First-principles data

V2WSi6 (C222), +2% uniaxial strain along [001]
functional: r2SCAN+SOC
density of states within about 0.2 eV of the Fermi level: 0.476 states/eV per atom
energy relative to the unstrained cell: 6.573 meV/atom
uniaxial stress, positive in tension: 7.780 GPa

Co2Pt7 (Fmmm)
functional: PBEsol+SOC
density of states within about 0.2 eV of the Fermi level: 1.106 states/eV per atom
largest spin moment on one atom: 1.967 μB
largest orbital moment on one atom, in size: 0.067 μB

Mn2V3Pt2Ni3 (P4/mmm)
functional: GGA-PBEsol
density of states within about 0.2 eV of the Fermi level: 1.050 states/eV per atom
spin polarisation near the Fermi level: -12.20 %
shear modulus (Hill average): 93.98 GPa
Young's modulus (Hill average): 242.3 GPa
elastic constant C11: 333.7 GPa
elastic constant C12: 66.19 GPa

CuNi2IO6 (R3)
functional: vdW-DF2
density of states within about 0.2 eV of the Fermi level: 0.508 states/eV per atom
spin polarisation near the Fermi level: -66.06 %

USn (R-3m), +0.8% uniaxial strain along [0001]
functional: WC
density of states within about 0.2 eV of the Fermi level: 2.189 states/eV per atom
mean Fermi velocity: 2.395 10⁵ m/s
spin polarisation near the Fermi level: 54.56 %
largest spin moment on one atom: 1.722 μB

MoMnGaC (P-3m1)
functional: DFT-LDA
density of states within about 0.2 eV of the Fermi level: 0.483 states/eV per atom
spin polarisation near the Fermi level: -30.13 %
largest spin moment on one atom: 2.060 μB

HfTa6Nb2 (P-3m1)
functional: HSE
density of states within about 0.2 eV of the Fermi level: 1.002 states/eV per atom

Zr3Fe2Cu (Cmmm), +1% biaxial strain in the (001) plane
functional: GGA-PBEsol
density of states within about 0.2 eV of the Fermi level: 0.691 states/eV per atom
energy relative to the unstrained cell: 2.405 meV/atom
mean in-plane stress, positive in tension: 2.594 GPa

Ge2Se3 (R-3)
functional: rev-vdW-DF2
density of states within about 0.2 eV of the Fermi level: 0.614 states/eV per atom

CoCuAl4 (C2/m)
functional: BEEF-vdW
density of states within about 0.2 eV of the Fermi level: 0.331 states/eV per atom

TiPt2Al5 (I4/mmm), -2.4% uniaxial strain along [100]
functional: HSE
density of states within about 0.2 eV of the Fermi level: 0.265 states/eV per atom
energy relative to the unstrained cell: 4.851 meV/atom
uniaxial stress, positive in tension: -4.268 GPa

Ta2NbN3 (P-6), +1.5% biaxial strain in the (0001) plane, other dimensions held
functional: GGA-PBEsol
density of states within about 0.2 eV of the Fermi level: 0.115 states/eV per atom
energy relative to the unstrained cell: 11.18 meV/atom
mean in-plane stress, positive in tension: 10.62 GPa

VRh8 (I4/mmm), at 6 GPa
functional: GGA-PBEsol
density of states within about 0.2 eV of the Fermi level: 1.051 states/eV per atom

AlBSb2 (R3m), +2.25% biaxial strain in the (10-10) plane, other dimensions held
functional: BLYP
density of states within about 0.2 eV of the Fermi level: 0.027 states/eV per atom

Ti2CSi (P63/mmc)
functional: GGA-PBEsol
remark: doubtful
density of states within about 0.2 eV of the Fermi level: 0.363 states/eV per atom

TaSbRh6 (P4/mmm), -1.2% uniaxial strain along [110]
functional: r²SCAN
density of states within about 0.2 eV of the Fermi level: 0.565 states/eV per atom
energy relative to the unstrained cell: 2.498 meV/atom
uniaxial stress, positive in tension: -4.661 GPa

MnPd2Zn (Fm-3m)
functional: LDA (VWN)
density of states within about 0.2 eV of the Fermi level: 0.585 states/eV per atom
mean Fermi velocity: 4.854 10⁵ m/s
spin polarisation near the Fermi level: -40.05 %
largest spin moment on one atom: 3.716 μB

Ru5Al2In (Cmmm)
functional: GGA-PBEsol
density of states within about 0.2 eV of the Fermi level: 0.672 states/eV per atom
spin polarisation near the Fermi level: 3.23 %
largest spin moment on one atom: 1.328 μB

MgAu5Zn2 (I4/mmm), on the lattice of MgAu5Ag2
functional: HSE
density of states within about 0.2 eV of the Fermi level: 0.254 states/eV per atom

Ti2MnNi2CoAl2 (P-4m2)
functional: GGA-PBEsol
density of states within about 0.2 eV of the Fermi level: 0.634 states/eV per atom

Gd3S2F4 (I4/mmm)
functional: r²SCAN
remark: doubtful: the average over energy may be far from the value at the Fermi level itself, and can even change the other way
density of states within about 0.2 eV of the Fermi level: 1.189 states/eV per atom

TaTiRu2 (P4/mmm)
functional: DFT-LDA
density of states within about 0.2 eV of the Fermi level: 0.993 states/eV per atom
mean Fermi velocity: 3.289 10⁵ m/s

TiAu2Ag6 (C2/m)
functional: optPBE-vdW
density of states within about 0.2 eV of the Fermi level: 0.480 states/eV per atom

Cu3AsTe4 (I-42m), +3% shear strain between [110] and [001]
functional: r²SCAN
density of states within about 0.2 eV of the Fermi level: 0.330 states/eV per atom
energy relative to the unstrained cell: 2.211 meV/atom
shear stress: 0.879 GPa

Ca2Zn4AlSi3 (C222)
functional: HSEsol
remark: doubtful
density of states within about 0.2 eV of the Fermi level: 0.173 states/eV per atom

SrIr2P2 (I4/mmm), +3% uniaxial strain along [110], other dimensions held
functional: r²SCAN
density of states within about 0.2 eV of the Fermi level: 0.405 states/eV per atom
energy relative to the unstrained cell: 14.95 meV/atom
uniaxial stress, positive in tension: 8.045 GPa

NbFe4Rh (F-43m), spins up-up-down-down
functional: WC
density of states within about 0.2 eV of the Fermi level: 1.706 states/eV per atom
largest spin moment on one atom: 1.464 μB
energy relative to the parallel start: 164.7 meV per Fe atom

Ba2IrRhNb2F2 (P-4m2)
functional: vdW-DF3-opt2
density of states within about 0.2 eV of the Fermi level: 0.941 states/eV per atom

VTaCTe2 (P3m1)
functional: HSE06+D3(BJ)
density of states within about 0.2 eV of the Fermi level: 0.218 states/eV per atom
shear modulus (Hill average): 79.03 GPa
Young's modulus (Hill average): 185.3 GPa
elastic constant C11: 264.7 GPa
elastic constant C12: 64.86 GPa
elastic constant C13: 29.30 GPa

Nb7Ru (Im-3m), +4.5% uniaxial strain along [001], other dimensions held
functional: mBEEF
density of states within about 0.2 eV of the Fermi level: 1.090 states/eV per atom

Nb5Fe (P4/mmm)
functional: TASK
density of states within about 0.2 eV of the Fermi level: 0.921 states/eV per atom
spin polarisation near the Fermi level: 8.54 %
largest spin moment on one atom: 2.558 μB

PdSe (R-3m)
functional: optPBE-vdW
density of states within about 0.2 eV of the Fermi level: 0.601 states/eV per atom
mean Fermi velocity: 6.007 10⁵ m/s